Simulation summary

DFT (PBEsol) predicts that orthorhombic FeMnNiPt (Pmmm) has a density of electronic states g(E) within roughly 0.4 eV on either side of the Fermi level of 0.914 states/eV per atom and a largest local spin magnetic moment μ<sub>spin</sub> of 3.096 Bohr magnetons.
DFT-LDA gives monoclinic IrNi<sub>5</sub>Pt<sub>2</sub>Si<sub>8</sub> (Pm) (+2.4% (001) biaxial strain, out-of-plane dimension fixed) a density of electronic states g(E) within roughly 0.4 eV on either side of the Fermi level of 0.282 states/eV per atom.
DFT (r2SCAN) predicts that trigonal AlMn<sub>7</sub>Sc<sub>4</sub> (P-3m1) has a density of electronic states g(E) within roughly 0.4 eV on either side of the Fermi level of 1.026 states/eV per atom.
vdW-DF predicts that monoclinic Al<sub>4</sub>Mo<sub>6</sub>Nb<sub>5</sub>Ta (C2) (remark: doubtful) has a density of electronic states g(E) within roughly 0.4 eV on either side of the Fermi level of 0.857 states/eV per atom.
TPSS predicts that ThReB4 (#65) ((001)-plane biaxial strain: -1%) has a density of electronic states g(E) within roughly 0.4 eV on either side of the Fermi level of 0.249 states/eV per atom.
DFT (PBE) predicts that Li3AuB4C4 (P2/m) (on the lattice of Li3AgB4C4) has a density of electronic states g(E) within roughly 0.4 eV on either side of the Fermi level of 0.051 states/eV per atom.
DFT (PBE) predicts that cubic IrNi (Fd-3m) (remark: doubtful: the average over energy may be far from the value at the Fermi level itself, and can even change the other way) has a density of electronic states g(E) within roughly 0.4 eV on either side of the Fermi level of 1.427 states/eV per atom.
DFT (PBE) gives orthorhombic Hf<sub>2</sub>NbO<sub>8</sub>Si (Cmm2) (remark: doubtful) a density of electronic states g(E) within roughly 0.4 eV on either side of the Fermi level of 0.254 states/eV per atom.
DFT (PBE) gives trigonal CrN<sub>6</sub>Nb<sub>3</sub>Ti<sub>2</sub> (P3m1) (ε_[11-20] = +2%, uniaxial) a density of electronic states g(E) within roughly 0.4 eV on either side of the Fermi level of 0.431 states/eV per atom, a spin polarisation near the Fermi level of -2.54 % and a largest local spin magnetic moment μ<sub>spin</sub> of 2.114 Bohr magnetons.
DFT (r2SCAN) gives monoclinic Ge<sub>3</sub>Mo<sub>2</sub>Si (Pm) (+3% equibiaxial strain in (001)) a density of electronic states g(E) within roughly 0.4 eV on either side of the Fermi level of 0.118 states/eV per atom, a strain energy E<sub>s</sub> of 28.93 meV atom⁻¹ and a mean in-plane normal stress in the tension-positive convention of 9.705 GPa.
WC gives monoclinic C<sub>3</sub>HfN<sub>3</sub>Ti<sub>5</sub> (Cm) a density of electronic states g(E) within roughly 0.4 eV on either side of the Fermi level of 0.310 states/eV per atom.
DFT (PBE) gives trigonal AuCu<sub>9</sub>Ga<sub>2</sub> (P3m1) (-1.6% equibiaxial strain in (0001)) a density of electronic states g(E) within roughly 0.4 eV on either side of the Fermi level of 0.320 states/eV per atom and a mean in-plane normal stress in the tension-positive convention of -3.194 GPa.
PW91 gives tetragonal La<sub>3</sub>N<sub>3</sub>O<sub>4</sub>Ta<sub>2</sub> (I-4m2) a density of electronic states g(E) within roughly 0.4 eV on either side of the Fermi level of 0.271 states/eV per atom.
revPBE predicts that orthorhombic Mo<sub>5</sub>N<sub>8</sub>Ti<sub>3</sub> (Pmm2) (+3% strain along the [001] axis, no transverse cell relaxation) has a density of electronic states g(E) within roughly 0.4 eV on either side of the Fermi level of 0.347 states/eV per atom.
DFT (PBE) predicts that hexagonal CTa (P6<sub>3</sub>mc) has a density of electronic states g(E) within roughly 0.4 eV on either side of the Fermi level of 0.413 states/eV per atom.
PW91 gives Bi2Se (P-3m1) (+2% biaxial strain in the (10-10) plane) (remark: doubtful) a density of electronic states g(E) within roughly 0.4 eV on either side of the Fermi level of 0.463 states/eV per atom.
DFT (PBEsol) gives MnFe2Pd3Ni6 (Pmm2) (+2.4% biaxial strain in the (001) plane) a density of electronic states g(E) within roughly 0.4 eV on either side of the Fermi level of 0.824 states/eV per atom, a spin polarisation near the Fermi level of -43.93 %, a largest local spin magnetic moment μ<sub>spin</sub> of 3.470 Bohr magnetons, a strain energy E<sub>s</sub> of 10.19 meV atom⁻¹ and a mean in-plane normal stress in the tension-positive convention of 5.455 GPa.
DFT (PBEsol) gives CoPt2Ni (Cmmm) (-0.75% biaxial strain in the (100) plane) (remark: not the ground state) a density of electronic states g(E) within roughly 0.4 eV on either side of the Fermi level of 1.541 states/eV per atom, a largest local spin magnetic moment μ<sub>spin</sub> of 1.798 Bohr magnetons, a strain energy E<sub>s</sub> of 2.021 meV atom⁻¹ and a mean in-plane normal stress in the tension-positive convention of -3.281 GPa.
DFT (PBE) predicts that Ba3IrMn2O9 (R3m) (-4.5% biaxial strain in the (0001) plane) (remark: doubtful) has a density of electronic states g(E) within roughly 0.4 eV on either side of the Fermi level of 0.298 states/eV per atom and a spin polarisation near the Fermi level of -42.85 %.
AM05 predicts that orthorhombic B<sub>8</sub>MoTiZr<sub>2</sub> (Pmmm) has a density of electronic states g(E) within roughly 0.4 eV on either side of the Fermi level of 0.249 states/eV per atom.
DFT (PBE) predicts that tetragonal MoNb<sub>2</sub>Ru<sub>9</sub> (P4/mmm) (pressure: 4 GPa) has a density of electronic states g(E) within roughly 0.4 eV on either side of the Fermi level of 1.042 states/eV per atom.
DFT-LDA predicts that orthorhombic B<sub>5</sub>N<sub>8</sub>Sc<sub>3</sub> (Pmm2) has a density of electronic states g(E) within roughly 0.4 eV on either side of the Fermi level of 0.092 states/eV per atom.
DFT (PBE) gives monoclinic C<sub>3</sub>HfMoTa (C2/c) (ε_[010] = -1%, uniaxial) a density of electronic states g(E) within roughly 0.4 eV on either side of the Fermi level of 0.393 states/eV per atom, a strain energy E<sub>s</sub> of 1.603 meV atom⁻¹ and a uniaxial normal stress (compression negative) of -4.686 GPa.
SCAN gives beta-Ag<sub>2</sub>Te (P2<sub>1</sub>/c) (+1.6% equibiaxial strain in (010)) (remark: doubtful) a density of electronic states g(E) within roughly 0.4 eV on either side of the Fermi level of 0.062 states/eV per atom.
DFT (PBE) gives trigonal C<sub>6</sub>Si<sub>5</sub>V (P3m1) a density of electronic states g(E) within roughly 0.4 eV on either side of the Fermi level of 0.172 states/eV per atom, a spin polarisation near the Fermi level of 30.81 % and a largest local spin magnetic moment μ<sub>spin</sub> of 0.532 Bohr magnetons.
DFT (PBE) predicts that trigonal AlIn<sub>5</sub>N<sub>2</sub>Sb<sub>4</sub> (P3m1) has a density of electronic states g(E) within roughly 0.4 eV on either side of the Fermi level of 0.196 states/eV per atom.
PW91 gives RbFe2Bi2 (I4/mmm) (spins alternating (110) planes) a density of electronic states g(E) within roughly 0.4 eV on either side of the Fermi level of 0.842 states/eV per atom and a largest local spin magnetic moment μ<sub>spin</sub> of 2.439 Bohr magnetons.
DFT (r2SCAN) predicts that trigonal Co<sub>9</sub>NbTa<sub>2</sub> (P-3m1) (+3% strain along the [11-20] axis, no transverse cell relaxation) has a density of electronic states g(E) within roughly 0.4 eV on either side of the Fermi level of 0.880 states/eV per atom, a strain energy E<sub>s</sub> of 14.33 meV atom⁻¹ and a uniaxial normal stress (compression negative) of 12.85 GPa.
DFT (r2SCAN) predicts that monoclinic CoNiSi<sub>4</sub> (C2/m) (-2.4% (001) biaxial strain, out-of-plane dimension fixed) has a density of electronic states g(E) within roughly 0.4 eV on either side of the Fermi level of 0.154 states/eV per atom.
DFT-LDA gives tetragonal BSb (I4/mmm) (remark: doubtful) a density of electronic states g(E) within roughly 0.4 eV on either side of the Fermi level of 0.402 states/eV per atom.
DFT (PBEsol) gives rhombohedral C<sub>5</sub>Ti<sub>8</sub> (R-3m) (-1% equibiaxial strain in (11-20)) a density of electronic states g(E) within roughly 0.4 eV on either side of the Fermi level of 0.493 states/eV per atom, a strain energy E<sub>s</sub> of 2.964 meV atom⁻¹ and a mean in-plane normal stress in the tension-positive convention of -4.052 GPa.
DFT (PBEsol) predicts that hexagonal N<sub>2</sub>TaV (P-6) (pressure: 4.5 GPa) has a density of electronic states g(E) within roughly 0.4 eV on either side of the Fermi level of 0.237 states/eV per atom.